## InGaZnO₄ in the amorphous phase, Ga atom (bonded to 4 O; to 6 O without the defect; 2.38 Å from the defect) at an O vacancy (charge +2; the missing O was bonded to 2 In and 1 Ga; nearest metals Ga at 2.4 Å, In at 2.5 Å, In at 2.5 Å, Ga at 3.0 Å and Zn at 3.1 Å)
LAK on r2SCAN geometries results
remark: such values missed their lab check; a learned potential made the glass
⁷¹Ga quadrupolar coupling constant C_Q: -21.2 MHz

## Ga₂O₃ in the amorphous phase, Ga atom (bonded to 4 O; 3.26 Å from the defect) at interstitial H (charge +1; as a hydroxyl; nearest metals Ga at 2.4 Å, Ga at 2.5 Å, Ga at 2.8 Å, Ga at 3.3 Å and Ga at 3.3 Å)
HSE06 on r2SCAN geometries results
remark: such values missed their lab check; a learned potential made the glass; includes a lasting rearrangement of the glass
⁷¹Ga quadrupolar coupling constant C_Q: -20.5 MHz